First-principles data

HSE06@PBE run on ordered Sr₀.₅Ba₀.₅ZrO₃ [Pmm2] finished: calculated band gap = 5.1 eV
DFT (LDA) run on 3C-metallic silver finished: lattice constant a = 4.002 Å, density = 11.18 g/cm³, mean distance to the nearest neighbour = 2.829 Å [observed: a = 4.085 Å (fcc), density 10.5 g/cm³ (cubic close-packed)]